formula & space group & theory & ΔH$_{mix}$ from the Im$\bar{3}$m end members Na and Li [meV per atom] & Poisson's ratio (Hill) \\
\hline
Na5Li3 & Im-3m & PET-OMat-S (machine-learned potential) & 48.01 & 0.334 \\